According to GGA-PBEsol, In3La2Te6Y (010) (space group C2/m) (thickness t = 6.7 Å) (remark: doubtful) has a work function of 3.5 eV. At the r²SCAN+SOC level, the (110) surface of Ca2YAg (space group P4mm) (12.9 Å film) shows a work function of 2.9 eV. According to GGA-PBEsol, germanium at the silicon position (Ge_{Si}) (site 2 of 3) in C6Hf2Si3W (space group P3m1) (1 in every 9 substituted) has a density of states within about 0.4 eV of the Fermi level of 0.222 states/eV per atom. At the GGA-PBEsol level, nitrogen at the oxygen position (N_{O}) (6-fold site) in BiO5RbSr2 (space group Immm) (1 in every 20 substituted) shows a calculated gap between filled and empty levels of 0.414 eV. At the GGA-PBEsol level, tantalum at the indium position (Ta_{In}) in wurtzite indium arsenide (dopant: Ta, 12.5%) (remark: doubtful) shows a net spin moment of the cell of 0.139 μB and a largest spin moment on one atom of 0.055 μB. According to WC, Co6Nb5Ti (space group Immm) has a density of states within about 0.4 eV of the Fermi level of 0.954 states/eV per atom. At the GGA-PBEsol level, Ag7In3 (space group C2/m) shows a formation energy of -0.1 eV per atom. According to SCAN, Cu4O4Sc2SeTe3Y2 (space group I4mm) (remark: doubtful: it includes the strain energy of another functional's geometry) has a formation energy of -2.0 eV per atom. According to AM05, a neutral sulfur vacancy (V_{S}) (2-fold site) in P2S6Th (space group P42/m) (pure-element reservoirs, 36-atom supercell) (remark: doubtful: it includes the strain energy of another functional's geometry) has a formation energy of 1.1 eV. At the r2SCAN meta-GGA level, the (110) surface of Co3Pt4Cu (space group P4/mmm) (7.6 Å film) shows a mean distance to the nearest neighbour of 2.600 Å, a distance between the film's outermost nuclei of 5.742 Å and a shortest distance between two atoms of 2.583 Å. At the r²SCAN-L level, sodium at the titanium position (Na_{Ti}) in dititanium carbide (space group I41/amd) (1 in every 16 substituted) (remark: doubtful: it includes the strain energy of another functional's geometry) shows a substitution energy of 3.6 eV. According to r2SCAN meta-GGA, a neutral interstitial nitrogen atom (N_{i}) in PPt8Y2 (space group Cm) (33 atoms per supercell) has a largest shift of a host atom of 0.264 Å. According to PET-MAD-S 1.6 (machine-learned potential), TaW2 (space group C2/m) has a formation energy of -0.1 eV per atom. At the SevenNet-l3i5 (machine-learned potential) level, a neutral interstitial xenon atom (Xe_{i}) in strontium phosphide (space group P-3m1) (30-atom cell, P-rich growth conditions) shows a formation energy of 2.0 eV. At the HSE06 hybrid DFT level, the (11-20) surface of Al3B2As5 (space group R3m) (5.6 Å film) shows a calculated band gap of 0.7 eV. According to GGA-PBEsol, bismuth at the phosphorus position (Bi_{P}) in orthorhombic tungsten phosphide (1 in every 16 substituted) has a substitution energy of 4.3 eV. According to HSE06 hybrid DFT, MoNi3Pt4W (space group Cm) has a density of states within about 0.4 eV of the Fermi level of 0.369 states/eV per atom. At the r²SCAN+rVV10 level, the (010) surface of Sr2ScSbO6 (space group P21/c) (11.4 Å film) shows an electron affinity of 3.6 eV. At the GGA-PBEsol level, Cu2ZnZr (110) (space group Fm-3m) (thickness t = 10.8 Å) shows a work function of 4.0 eV. At the BEEF-vdW level, a neutral ruthenium vacancy (V_{Ru}) in Cl5IRu2 (space group Amm2) (32 atoms per supercell) shows a density of states within about 0.4 eV of the Fermi level of 0.857 states/eV per atom. According to GGA-PBEsol, a (001)-cut slab of BaBi2Sn (≈9-Å-thick layer with the outermost Bi substituted by As, indices in the ordered crystal's lattice basis) (remark: doubtful: the cells may differ in a second way, such as a distortion that only some of them made, so their differences needn't come from the stated change) has a work function of 3.8 eV. According to r2SCAN meta-GGA, vanadium at the zirconium position (site 3 of 3) in C5TaWZr3 (space group R3m) (1 in every 12 substituted) (remark: doubtful: the result may have an error that comes from the set-up or the analysis) has a substitution energy of 1.4 eV. At the HSE06 hybrid DFT level, LuFeNO (space group P4/mmm) shows a largest spin moment on one atom of 3.653 μB. At the HSE06 hybrid DFT level, Pt4Rh5 (001) (space group I4/mmm) (thickness t = 3.8 Å) shows a work function of 5.6 eV. According to r²SCAN+SOC, a neutral tungsten-on-aluminum antisite (W_{Al}) (next to 8 Al, 2 Nb and 2 Ta) in Al9NbTaW (space group Fmm2) (pure-element reservoirs, 36-atom supercell) (remark: doubtful: it includes the strain energy of another functional's geometry) has a formation energy of 1.8 eV. According to BLYP, Ir5Ta (100) (space group Cmmm) (thickness t = 7.7 Å) (remark: doubtful: it includes the strain energy of another functional's geometry) has a surface energy of 2.8 J/m². According to r2SCAN meta-GGA, a neutral magnesium-on-silicon antisite (Mg_{Si}) in Mg2Pt3Si (space group R-3m) (24 atoms per supercell) has a mean outward shift of the defect site's first shell of neighbours of 0.088 Å and a largest shift of a host atom of 0.120 Å. According to HSE06 hybrid DFT, GaI4Na3 (100) (space group I4/mmm) (thickness t = 6.4 Å) has a calculated band gap of 3.5 eV. At the HSE06 hybrid DFT level, nitrogen at the oxygen position (N_{O}) in Ca2O6SrTe (space group R-3) (1 in every 18 substituted) shows a lattice constant a of 5.937 Å, a lattice constant c of 14.18 Å, a mean distance from the doped site to its nearest neighbour of 1.994 Å and a change in volume per atom of 0.886 %. At the GGA-PBEsol level, a neutral arsenic-on-yttrium antisite (As_{Y}) in AsYZr (space group I4/mmm) (pure-element reservoirs, 30-atom supercell) shows a formation energy of 2.8 eV. At the DFT-LDA level, the (11-20) surface of CaLaNi4Ge2 (space group P-6m2) (10.2 Å film) (remark: doubtful: it includes the strain energy of another functional's geometry) shows a surface energy of 1.6 J/m². At the GGA-PBEsol level, iridium at the silicon position (Ir_{Si}) (site 1 of 2) in silica (space group Ibam) (dopant: Ir, 8.33%) shows a net spin moment of the cell of 1 μB and a largest spin moment on one atom of 0.445 μB.